Calculated properties

Ta₅Hf₂C₇ in I4/mmm was studied in DFT (PBE), where its energy of formation equals -0.76 eV/atom. RhCa₂O₄ in Cmce was studied in DFT (PBEsol), where its energy of formation equals -2.11 eV/atom. Within PET-OMAD-S (machine-learned potential), Al₂InPAs₂ in Imm2 is found to have an energy of formation of -0.37 eV/atom. Within DFT (PBEsol), BeTa₂ in I4/mcm is found to have an energy of formation of -0.15 eV/atom. NaH₂P₃O₉ in P1̄ was studied in SevenNet-l3i5 (machine-learned potential), where its energy of formation equals -1.86 eV/atom. TiW₂NbSe₈ in P3m1 was studied in PBE+D3(BJ), where its energy of formation equals -0.72 eV/atom. Measurements on SnS2 (hexagonal, P-3m1) find a formation enthalpy of -153.6 kJ/mol (298.15 K). SnS2 in I-42d was studied in DFT-LDA, where its energy of formation equals -0.38 eV/atom. MnCo₃Fe₄ in P4/mmm was studied in MACE-MPA-0 (machine-learned potential), where its energy of formation equals 0.00 eV/atom. ReMo₂WS₈ in Pmm2 was studied in DFT (r2SCAN) (remark: doubtful: it includes the strain energy of another functional's geometry), where its energy of formation equals -0.79 eV/atom. Ti₄VZr₃Si₈ in Pmm2 was studied in revPBE, where its energy of formation equals -0.46 eV/atom. ZrPb₂GeO₆ in Amm2 was studied in DFT (PBEsol), where its energy of formation equals -1.99 eV/atom. ordered Pt₂Ge₀.₅Si₀.₅ in P6̄m2 was studied in DFT (PBE), where its energy of formation equals -0.32 eV/atom. ordered Hf₀.₁₂₅Zr₀.₇₅Ti₀.₁₂₅N in P2/m was studied in r2SCAN+rVV10 (remark: doubtful: it includes the strain energy of another functional's geometry), where its energy of formation equals -2.06 eV/atom. Within SevenNet-l3i5 (machine-learned potential), ordered Si₀.₅Ge₀.₅ in Pm is found to have an energy of formation of 0.00 eV/atom. ordered W₀.₅Mo₀.₅P₁.₅Sb₀.₅ in Cm was studied in PET-MAD-S 1.6 (machine-learned potential), where its energy of formation equals -0.25 eV/atom. HfTa3Si4 in Pm was studied in rev-vdW-DF2, where its energy of formation equals -0.47 eV/atom.